* interstitial O at the asymmetric 40.5° grain boundary (5 -14 3)/(-5 -13 6) (Σ23) in bcc Mo, site ranked 73 of 86 from the most stable by a learned potential, 0.66 solute atoms per nm²: r²SCAN + Landauer transport (remark: this method missed its lab check on pure metals' clean boundaries; it moved off that site as it relaxed) additional specific resistance due to the solute 0.081 fΩ m², specific resistance 1.01 fΩ m², mean electron reflection probability for incidence from the (5 -14 3) grain 55.5 %, mean electron reflection probability for incidence from the (-5 -13 6) grain 54.8 %, G/A (Landauer) 0.5465 ×10¹⁵ S/m²
* W at a (10-13)[1-210] STGB in hcp Ru, Ru-site substitution, solute areal density 4.5 nm⁻²: r²SCAN + Landauer transport (remark: this method missed its lab check on pure metals' clean boundaries; may not be converged) additional specific resistance due to the solute 0.095 fΩ m², specific resistance 0.414 fΩ m², average electron reflection coefficient 42.1 %, G/A (Landauer) 1.017 ×10¹⁵ S/m²